Simulation summary

## cubic boron arsenide [F-43m, #216], niobium substituting for boron (NbB)
r2SCAN results
Bader charge of the Nb atom in charge state +2: 1.32 e
Bader charge of the Nb atom in charge state +1: 1.24 e
Bader charge of the Nb atom in charge state -1: 1.07 e
Bader charge of the Nb atom in charge state -2: 1.00 e